DFT results

trigonal CsGeSbI₆ (P312, no. 149) | optB88-vdW (remark: doubtful: it includes the strain energy of another functional's geometry) | formation enthalpy -0.93 eV/atom
orthorhombic LaCoRh (Imma, no. 74) | PET-OMat-S (machine-learned potential) (remark: not the ground state) | B0 105 GPa
tetragonal CdPbS₂ (P4/mmm, no. 123) | vdW-DF-cx | calculated band gap Eg 0.00 eV
Cs2SrMg2S4 (C2/m) | r2SCAN meta-GGA | mean atomic volume 29.9 A^3/atom